First-principles data

Li4PdGaO6 (C2, No. 5) was studied in r²SCAN, where its net spin moment equals 0.08 μB/atom.
RuAsTe (P21/c) was studied in r²SCAN, where its magnitude of the As quadrupole coupling constant equals 157 MHz, its highest nuclear quadrupole resonance frequency of arsenic equals 79.4 MHz, its tellurium electric field gradient (V_zz) equals -18.1 ×10²¹ V/m² and its EFG asymmetry parameter η at the Te site equals 0.14.
Within r²SCAN, Ti6ZnSb2 (P-62m, No. 189) is found to have an elastic stiffness constant C11 of 220 GPa, an elastic stiffness constant C12 of 89.9 GPa, an elastic stiffness constant C13 of 84.3 GPa, an elastic stiffness constant C33 of 157 GPa and an elastic stiffness constant C44 of 74.1 GPa.
K2WO2F4 (C2/m, No. 12) was studied in r²SCAN, where its volume equals 15.1 Å3/atom.
Within r²SCAN, HfWSi (Pnma, No. 62) is found to have a real part of the dielectric function at 633 nm of 5.9 and a dielectric loss factor ε″ at 633 nm wavelength of 21.
CaN2Cl2 (C2/m) was studied in r2SCAN+rVV10, where its m_e* equals 2.00 m0.
Within r²SCAN, Mg3Au2Zn3 (Cmcm, No. 63) is found to have a color coordinate L* of 87, a CIE a* of 1, a CIELAB b* of -1 and a chroma in the CIE L*a*b* colour space of 2.
Mg2In3Sn4 (C2/m, No. 12) was studied in r²SCAN, where its 5p-projected electron count per Sn site in the occupied bands equals 2.9 and its tin 5p band centre (filled states only, Fermi level at zero) equals -2.66 eV.